{"compound": "hydroxylated wurtzite ZnO(0001), with 5.6 bridging OH per nm²", "system": "surface Zn atom (bonded to 3 O, and to O of the adsorbate; 1.4 Å below the adsorbate-free surface's top heavy atom) beside the adsorbed product of the step OH* + MeOH → OMe* + H2O, coverage 0.92 per nm²", "method": "r2SCAN+rVV10", "remark": "the slab has an unscreened polarization field; the product may have lower forms", "shortest Zn–O bond length [Å]": 1.94, "d_max(Zn–O) [Å]": 1.95, "surface–adsorbate Zn–O bond length [Å]": 2.09}